sapphire (Al2O3), Co in an interstitial position, charge +2, spin 3/2, about Ci symmetry, nucleus: Al with 6 O at 1.83 to 2.03 Å, 3.69 Å from the atom with the most spin, mean of 2 alike | HSE (remark: the isotropic part lacks core polarization) | principal ²⁷Al hyperfine value (smallest in size) 1.04 MHz | principal ²⁷Al hyperfine value (middle in size) 1.15 MHz | principal ²⁷Al hyperfine value (largest in size) 2.68 MHz
wurtzite AlN, Ti-C pair (Ti_{Al}–C_{N}), charge -1, spin 1/2, about Cs symmetry, nucleus: Al with 4 N at 1.85 to 1.90 Å, 3.14 Å from the atom with the most spin, mean of 2 alike | HSE (remark: the isotropic part lacks core polarization) | principal ²⁷Al hyperfine value (smallest in size) 7.49 MHz | principal ²⁷Al hyperfine value (middle in size) 8.54 MHz | principal ²⁷Al hyperfine value (largest in size) 10.3 MHz